Computed values

According to r2SCAN shifted to the HSE06 gap, NaNS2O4F2 (space group P21/c) has a refractive index n for 589 nm light polarised at 4° to the c axis of 1.49, a refractive index for 589 nm light polarised parallel to the b-axis of 1.51 and a n(589 nm) nearly ⊥ bc of 1.56.
According to r2SCAN shifted to the HSE06 gap, Rb3ZnB5O10 (space group P21/c) has a refractive index n for 589 nm light polarised at 20° to the c axis of 1.54, a refractive index for 589 nm light polarised parallel to the b-axis of 1.56 and a refractive index at 589 nm in a direction 53° from the a axis of 1.57.
According to r2SCAN+rVV10 shifted to the HSE06 gap, ScMgCsI6 (space group P312) has a refractive index at 589 nm (E ⊥ c) of 2.01 and a real part of the refractive index for E ∥ c at 589 nm of 1.96.
According to r2SCAN+rVV10 shifted to the HSE06 gap, AgBSe2 (space group P-1) has a refractive index n for 589 nm light polarised at 46° to the c axis of 2.50, a n(589 nm) at 37° from the b axis of 2.69 and a refractive index n for 589 nm light polarised at 44° to the c axis of 3.14.
According to r2SCAN+rVV10 shifted to the HSE06 gap, InPaBr6 (space group C2/m) has a refractive index for 589 nm light polarised parallel to the b-axis of 2.05, a refractive index n for 589 nm light polarised almost normal to the a–b plane of 2.20 and a refractive index at 589 nm in a direction 4° from the a axis of 2.30.
At the r2SCAN+rVV10 shifted to the HSE06 gap level, Y2PrCs3Se6 (space group C2/m) shows a refractive index at 589 nm normal to the ab plane of 2.35, a refractive index for 589 nm light polarised parallel to the b-axis of 2.45 and an index of refraction along a at a wavelength of 589 nm of 2.45.
According to r2SCAN+rVV10 shifted to the HSE06 gap, C10H12N2O11S2U (space group P-1) has a n(589 nm) at 28° from the b axis of 1.63, a refractive index at 589 nm in a direction 7° from the a axis of 1.76 and a refractive index n for 589 nm light polarised at 18° to the c axis of 1.85.
According to r2SCAN shifted to the HSE06 gap, RhNa3H4 (space group Cmcm) has an index of refraction along a at a wavelength of 589 nm of 1.59, a refractive index for 589 nm light polarised parallel to the b-axis of 2.06 and a real part of the refractive index for E ∥ c at 589 nm of 2.08.
According to r2SCAN shifted to the HSE06 gap, La2HfSe5 (space group Pnma) has an index of refraction along a at a wavelength of 589 nm of 3.34, a refractive index for 589 nm light polarised parallel to the b-axis of 3.62 and a real part of the refractive index for E ∥ c at 589 nm of 3.37.
According to r2SCAN+rVV10 shifted to the HSE06 gap, Ba3NI3 (space group C2/m) has a refractive index n for 589 nm light polarised at 22° to the c axis of 2.06, a refractive index at 589 nm in a direction 36° from the a axis of 2.13 and a refractive index for 589 nm light polarised parallel to the b-axis of 2.16.
At the r2SCAN+rVV10 shifted to the HSE06 gap level, NaCaRuCl6 (space group P-31c) shows a refractive index at 589 nm (E ⊥ c) of 1.96 and a real part of the refractive index for E ∥ c at 589 nm of 1.99.
At the r2SCAN shifted to the HSE06 gap level, LiTl2Np3O12 (space group R-3m) shows a refractive index at 589 nm (E ⊥ c) of 2.38 and a real part of the refractive index for E ∥ c at 589 nm of 2.16.
At the r2SCAN+rVV10 shifted to the HSE06 gap level, C3H4AgN3 (space group Pna21) shows an index of refraction along a at a wavelength of 589 nm of 1.88, a refractive index for 589 nm light polarised parallel to the b-axis of 1.90 and a real part of the refractive index for E ∥ c at 589 nm of 1.69.
At the r2SCAN+rVV10 shifted to the HSE06 gap level, CdC6O4Cl2·3H2O (space group C2/c) shows a refractive index at 589 nm in a direction 23° from the a axis of 1.77, a refractive index for 589 nm light polarised parallel to the b-axis of 1.97 and a refractive index n for 589 nm light polarised at 25° to the c axis of 2.32.
At the r2SCAN+U+rVV10 shifted to the HSE06 gap level, MoCl3 (space group P-31c) shows a refractive index at 589 nm (E ⊥ c) of 2.16 and a real part of the refractive index for E ∥ c at 589 nm of 2.07.
At the r2SCAN shifted to the HSE06 gap level, SrUO4 (strontium monouranate) (space group R-3m) shows a refractive index at 589 nm (E ⊥ c) of 2.41 and a real part of the refractive index for E ∥ c at 589 nm of 2.27.